Calculated properties

We ran rev-vdW-DF2//r²SCAN+rVV10 on the reaction N-H* + MoO2Cl2 → N-MoO2Cl* + HCl at a full inhibitor layer of phenol (bound by phenol → C6H5O* + H*; 1.7 per nm²) on amorphous Si3N4 with 4.3×10¹⁴ cm⁻² NH2 and 4.3×10¹⁴ cm⁻² NH (A = 1.16 nm² per cell) (remark: not checked against measurements; its edge-sharing tetrahedra may be unusually reactive; one patch of a glass that a learned potential made; the slab has a lower form) and found that its TS energy relative to separated reactants is 0.02 eV, its activation energy Ea referenced to the adsorbed state is 1.21 eV, its reaction energy from the separated reactants to the adsorbed products is -0.29 eV and its net reaction energy with reactants and products at infinite separation is 0.13 eV.
When the reaction Ru(CO)3(tmm·H)* + H2 → RuH(CO)3(tmm·H)* + H* (with that H on an atom that held the fragment) on methylated amorphous SiO2 (a model of SiOCH), with 2.8 Si-CH3 and 1.4 OH per nm², carrying the product of O-H* + Ru(tmm)(CO)3 → O-Ru(CO)3(tmm·H)* (A = 1.45 nm² per cell) is calculated with HSE06-D3(BJ)//r²SCAN+rVV10 (remark: not checked against measurements; one patch of a glass that a learned potential made; the precursor's own reaction is doubtful; the reference surface relaxed to a lower form; the slab may have a lower form; the surface rearranged as it relaxed), the TS energy relative to separated reactants is 1.16 eV and the reaction energy from the separated reactants to the adsorbed products is 0.07 eV.
When the reaction [C6H17NSi2]H* + Hf(NMe2)4 → [C6H17NSi2]Hf(NMe2)3* + HNMe2 (Hf(NMe2)4 = tetrakis(dimethylamido)hafnium) at a full inhibitor layer of hexamethyldisilazane (bound by SiMe3(NHSiMe3) → Si2C6H18N* + ½ H2; 1.9 per nm²) on bare ruthenium(0001) (A = 1.57 nm² per cell) is calculated with rev-vdW-DF2//r²SCAN+rVV10 (remark: not checked against measurements; other bonds change too), the TS energy relative to separated reactants is 0.00 eV, the activation energy Ea referenced to the adsorbed state is 0.53 eV, the reaction energy from the separated reactants to the adsorbed products is -0.81 eV and the net reaction energy with reactants and products at infinite separation is -0.20 eV.